First-principles data

At the r2SCAN on r2SCAN+rVV10 geometries level, 180° domain wall on (100) in ferroelectric orthorhombic Pca2_1 HfO2 with Mg substituted for Hf at the wall (same tetragonal distortion in both domains, no polar-layer offset, q = -2, defect at nonpolar parent coordinates (0, 0, 0), 51 Å² of DW per defect, DW motion without O leaving its cation tetrahedron) (remark: not checked against measurements; depends on the cell's width) shows a barrier to domain-wall motion in the defect-free reference, same wall area of 0.321 eV.

At the LDA on r2SCAN+rVV10 geometries level, 180° domain wall on (100) in ferroelectric orthorhombic Pca2_1 HfO2 with W substituted for Hf at the wall (tetragonal distortion reversed and polar layers not offset, charge +2, defect at fractional (0, 0, 0) of the non-polar parent cell, one defect per 51 Å² of wall, wall migrating with O moving across the cation plane) (remark: not checked against measurements) shows a barrier to domain-wall motion in the defect-free reference, same wall area of 0.124 eV.

At the r2SCAN on r2SCAN+rVV10 geometries level, F in place of O at the 180° domain wall on (100) in tetragonal BaTiO3 (with a and b clamped to SrTiO3, charge +1, defect at (0.5, 0.5, 0) of the non-polar parent's cell, one defect per 65 Å² of wall, wall moving held flat) (remark: not checked against measurements) shows a barrier to domain-wall motion in the defect-free reference, same wall area of 0.337 eV.

According to r2SCAN on r2SCAN+rVV10 geometries, Si in place of Hf at the 180° domain wall on (010) in polar orthorhombic (Pca21) Hf0.5Zr0.5O2 (with the tetragonal pattern kept and the polar layers in register, cations ordered in planes that alternate along c, at -1% biaxial strain across the polar axis, charge 0, defect at (0, 0, 0) of the non-polar parent's cell, one defect per 53 Å² of wall, wall moving with oxygen staying in its cation tetrahedron) (remark: not checked against measurements) has a barrier to domain-wall motion in the defect-free reference, same wall area of 0.116 eV.

According to r2SCAN on r2SCAN+rVV10 geometries, a missing O atom at the (010) 180° domain wall of ferroelectric orthorhombic HfO2 (space group Pca2₁) (no sign change of the tetragonal X_2⁻ mode, polar layers in register, net charge +1, defect at fractional position (0.25, 0.25, 0.25) of the nonpolar parent, O site with CN = 4, wall area 53 Å² per defect, wall migration by the shift-inside path (O stays in its cation tetrahedron)) (remark: not checked against measurements) has a barrier to domain-wall motion in the defect-free reference, same wall area of 0.282 eV.

At the PBEsol on r2SCAN+rVV10 geometries level, 180° domain wall on (010) in ferroelectric orthorhombic Pca2_1 HfO2 with Y substituted for Hf at the wall (tetragonal pattern kept, polar layers in register, -2% biaxial strain across the polar axis, charge -1, defect at (0, 0, 0) of the non-polar parent cell, one defect per 52 Å² of wall, wall moving with O staying in its cation tetrahedron) (remark: not checked against measurements) shows a barrier to domain-wall motion in the defect-free reference, same wall area of 0.131 eV.